{"formula": "oxygen vacancy in amorphous gallium–zinc oxide (Ga:Zn atomic ratio 1:5)", "case": "sample #7, 150 atoms", "xc": "r2SCAN", "remark": "a learned potential made the glass; not checked against measurements; the RPA puts such levels lower in energy", "E_CBM − ε(+2/0), each charge state in its own ground-state site [eV]": -0.36}
{"formula": "O₂ interstitial in amorphous Ga-Zn oxide with a cation ratio of Ga:Zn = 1:2", "case": "next to a void, where at charge 0 it settles as molecular O₂ in the triplet state, one O lacking metal bonds and the other forming a 2.49 Å bond to Zn", "xc": "HSE06 (relaxed in HSE06)", "remark": "a learned potential made the glass; not checked against measurements, and a related check on crystals missed; one site in one model", "E_c − ε(0/2-) [eV]": 0.68, "E_c − ε(0/-) [eV]": 0.72, "E_c − ε(-/2-) [eV]": 0.63}
{"formula": "substitutional F on the O site in amorphous Ga-Zn-O (Ga:Zn = 2:1)", "case": "site-averaged", "xc": "r2SCAN", "remark": "a learned potential made the glass; not checked against measurements", "E_c − ε(+/-) [eV]": -0.49}
{"formula": "interstitial oxygen in amorphous indium zinc oxide (In:Zn = 2:1)", "case": "site whose relaxed geometry at charge 0 is a peroxide anion, cation neighbors In at 2.11 and 2.23 Å for one O, Zn at 1.97 Å and In at 2.20 Å for its partner", "xc": "HSE06", "remark": "a learned potential made the glass; not checked against measurements, and a related check on crystals missed; a single hole may be bound too weakly; one site in one model; includes a lasting rearrangement of the glass", "E_c − ε(0/-) [eV]": 0.46, "E_c − ε(-/2-) [eV]": 1.02, "ε(0/-) − E_v [eV]": 1.50, "ε(-/2-) − E_v [eV]": 0.95}
{"formula": "self-trapped holes (a peroxide at charge +2) in amorphous InGaZnO4 (cooled at 3 K/ps)", "case": "on atoms within a few Å of an O site at the top of the valence band, originally bonded to Ga at 1.86 Å, Zn at 2.01 Å, Ga at 2.08 Å, Zn at 2.16 Å", "xc": "HSE06 (relaxed in HSE06)", "remark": "a learned potential made the glass; not checked against measurements, and a related check on crystals missed; one site in one model", "E_c − ε(2+/0) [eV]": 1.55, "ε(2+/0) − E_v [eV]": 1.06}
{"formula": "interstitial H in amorphous In-W-Zn oxide (In:W:Zn = 3:1:2)", "case": "mean over sites", "xc": "r2SCAN", "remark": "a learned potential made the glass; not checked against measurements; the RPA puts such levels lower in energy; single trapped electrons weren't searched, and may be lower in hybrids", "E_c − ε(+/-) [eV]": -0.25, "+1/-1 defect level depth below the conduction band edge (positive = below E_C), after any hop to a lower-energy site in each charge state [eV]": -0.25, "conduction band minimum minus the (+1/-1) transition level (hydride centers only at charge -1) [eV]": -0.51}
{"formula": "vacant O site in amorphous In–Ga–Zn oxide (In:Ga:Zn = 1:2:1)", "case": "site-averaged", "xc": "HSE06 (relaxed in HSE06)", "remark": "a learned potential made the glass; not checked against measurements; the RPA puts such levels lower in energy", "E_c − ε(2+/0) [eV]": 0.16, "+2/0 defect level depth below the conduction band edge (positive = below E_C), after any hop to a lower-energy site in each charge state [eV]": -0.15}
{"formula": "3R-InSe", "case": "interstitial Cl atom (Clᵢ)", "xc": "HSE06", "remark": "a lower state may be missing; a charge may not be stable; this method missed its lab check", "E_c − ε(+/-) [eV]": 0.05}
{"formula": "interstitial hydrogen in amorphous indium magnesium oxide (In:Mg = 5:1)", "case": "sample #2, 145 atoms", "xc": "HSE06 (relaxed in HSE06)", "remark": "a learned potential made the glass; not checked against measurements; the RPA puts such levels lower in energy", "thermodynamic transition level (+1/-1) below E_C (most favorable site per charge state, only hydride configurations at q = -1) [eV]": -1.21, "E_CBM − ε(+1/-1), each charge state in its own ground-state site [eV]": -0.76}
{"formula": "interstitial hydrogen in amorphous indium tin oxide (In:Sn = 5:1)", "case": "sample #2, 155 atoms", "xc": "r2SCAN", "remark": "a learned potential made the glass; not checked against measurements; the RPA puts such levels lower in energy; corrected for the glass's own relaxation; the trap may ionise in a larger cell", "E_CBM − ε(+1/-1), each charge state in its own ground-state site [eV]": -1.32}
{"formula": "H interstitial in amorphous SnO₂", "case": "site-averaged", "xc": "HISS", "remark": "a learned potential made the glass; not checked against measurements; some of its traps are shallow in r2SCAN, and may ionise in a larger cell", "E_c − ε(+/-) [eV]": -0.56, "+1/-1 defect level depth below the conduction band edge (positive = below E_C), after any hop to a lower-energy site in each charge state [eV]": -0.57}
{"formula": "F on O's site in amorphous In-Ga-Zn oxide (In:Ga:Zn = 2:3:1)", "case": "at an O site originally bonded to Ga at 1.86 Å, Ga at 1.87 Å, In at 2.30 Å", "xc": "DD-PBE0", "remark": "a learned potential made the glass; not checked against measurements; one site in one model; one of its charges may have a lower form; includes a lasting rearrangement of the glass", "E_c − ε(+/-) [eV]": -0.21}
{"formula": "ferroelectric LiNbO3", "sg": "R3c", "case": "Ta on Li's site", "xc": "DD-RSH-CAM", "remark": "spin-orbit coupling matters here, and is left out; less sure for a partly filled d or f shell", "E_c − ε(3+/2+) [eV]": 0.85}
{"formula": "interstitial hydrogen in amorphous indium silicon oxide (In:Si = 5:1)", "case": "site-averaged", "xc": "DD-PBE0", "remark": "a learned potential made the glass; not checked against measurements; some of its traps are shallow in r2SCAN, and may ionise in a larger cell", "E_c − ε(+/-) [eV]": -0.35, "+1/-1 defect level depth below the conduction band edge (positive = below E_C), after any hop to a lower-energy site in each charge state [eV]": -0.42}
{"formula": "substitutional F on the O site in amorphous In-Zn-O (In:Zn = 1:2)", "case": "at an O site with original bond lengths of 1.92, 1.99 and 2.08 Å (Zn–O) and 2.10 Å (In–O)", "xc": "DD-PBE0", "remark": "a learned potential made the glass; not checked against measurements; one site in one model; one of its charges may have a lower form", "E_c − ε(+/-) [eV]": -0.81}
{"formula": "amorphous indium gallium zinc oxide (In:Ga:Zn = 2:1:3 in atomic ratio) with interstitial oxygen", "case": "at a site where it rests at charge 0 as a peroxide ion, with O bonded to Zn at 2.01 Å, Ga at 2.13 Å, Zn at 2.39 Å, and O bonded to Zn at 1.98 Å, Zn at 2.09 Å, In at 2.50 Å", "xc": "HSE06", "remark": "a learned potential made the glass; not checked against measurements, and a related check on crystals missed; the RPA puts such levels lower in energy; one site in one model; includes a lasting rearrangement of the glass", "E_c − ε(0/2-) [eV]": 0.40}